{"formula": "AuO4P", "sg": "I-4", "case": "197Au Mössbauer spectrum", "xc": "r2SCAN", "gold quadrupole splitting Δ [mm/s]": -0.44, "electric field gradient V_zz at Au [×10²¹ V/m²]": -4.13, "Au-site field-gradient asymmetry parameter": 0.00}
{"formula": "Al2CIrTa3", "sg": "Fd-3m", "case": "193Ir Mössbauer spectrum", "xc": "r2SCAN", "iridium quadrupole splitting Δ [mm/s]": -1.57, "electric field gradient V_zz at Ir [×10²¹ V/m²]": -10.2, "Ir-site field-gradient asymmetry parameter": 0.00}
{"formula": "Au2CuSc4Zn", "sg": "R-3m", "case": "197Au Mössbauer spectrum", "xc": "r2SCAN", "gold quadrupole splitting Δ [mm/s]": 0.03, "electric field gradient V_zz at Au [×10²¹ V/m²]": 0.32, "Au-site field-gradient asymmetry parameter": 0.00}
{"formula": "InIr2SbTa2", "sg": "I-42d", "case": "193Ir Mössbauer spectrum", "xc": "r2SCAN", "iridium quadrupole splitting Δ [mm/s]": 1.43, "electric field gradient V_zz at Ir [×10²¹ V/m²]": 8.17, "Ir-site field-gradient asymmetry parameter": 0.93}
{"formula": "MnAu6Zn8", "sg": "R-3", "case": "197Au Mössbauer spectrum", "xc": "r2SCAN", "gold quadrupole splitting Δ [mm/s]": -0.84, "electric field gradient V_zz at Au [×10²¹ V/m²]": -7.77, "Au-site field-gradient asymmetry parameter": 0.38}
{"formula": "AuBaSe3Y", "sg": "P2_1/m", "case": "197Au Mössbauer spectrum", "xc": "r2SCAN+rVV10", "gold quadrupole splitting Δ [mm/s]": 1.21, "electric field gradient V_zz at Au [×10²¹ V/m²]": 11.3, "Au-site field-gradient asymmetry parameter": 0.12}
{"formula": "Ac2CaIrO6", "sg": "P2_1/c", "case": "193Ir Mössbauer spectrum", "xc": "r2SCAN", "iridium quadrupole splitting Δ [mm/s]": -5.28, "electric field gradient V_zz at Ir [×10²¹ V/m²]": -31.6, "Ir-site field-gradient asymmetry parameter": 0.73}
{"formula": "AuCaGaIn", "sg": "C2/m", "case": "197Au Mössbauer spectrum", "xc": "r2SCAN", "gold quadrupole splitting Δ [mm/s]": -1.01, "electric field gradient V_zz at Au [×10²¹ V/m²]": -8.33, "Au-site field-gradient asymmetry parameter": 0.94}
{"formula": "IrPdSnZn", "sg": "I-4m2", "case": "193Ir Mössbauer spectrum", "xc": "r2SCAN", "iridium quadrupole splitting Δ [mm/s]": 1.36, "electric field gradient V_zz at Ir [×10²¹ V/m²]": 8.85, "Ir-site field-gradient asymmetry parameter": 0.00}
{"formula": "IrSn4Sr2Zn3", "sg": "P-4m2", "case": "193Ir Mössbauer spectrum", "xc": "r2SCAN", "iridium quadrupole splitting Δ [mm/s]": -0.82, "electric field gradient V_zz at Ir [×10²¹ V/m²]": -5.29, "Ir-site field-gradient asymmetry parameter": 0.00}
{"formula": "Sr3Pd2Au2Ge4", "sg": "Immm", "case": "197Au Mössbauer spectrum", "xc": "r2SCAN", "gold quadrupole splitting Δ [mm/s]": 3.86, "electric field gradient V_zz at Au [×10²¹ V/m²]": 35.9, "Au-site field-gradient asymmetry parameter": 0.29}
{"formula": "AuK3Se2", "sg": "R-3c", "case": "197Au Mössbauer spectrum", "xc": "r2SCAN+rVV10", "gold quadrupole splitting Δ [mm/s]": -5.77, "electric field gradient V_zz at Au [×10²¹ V/m²]": -54.4, "Au-site field-gradient asymmetry parameter": 0.00}